DFT results

rev-vdW-DF2 gives the reaction NbCl4* → NbCl3* + Cl* on Si-terminated NbSi2(10-12) (remark: the saddle is mainly another motion than the bond's breaking) a niobium-chlorine distance in the activated complex (bond being broken) of 3.67 Å, a magnitude of the TS imaginary frequency with the slab atoms held fixed of 62 cm⁻¹, a q_Bader(ads) at the TS of -1.22 e and a ZPE(TS) − ZPE(reactant state) of -0.01 eV.